DFT results

| crystal | method | formation enthalpy [eV atom⁻¹] | experimental value |
|---|---|---|---|
| cotunnite-type CaH₂ | r²SCAN0 | -0.7 | formation enthalpy = -45.1 kcal/mol (orthorhombic, C29 type) |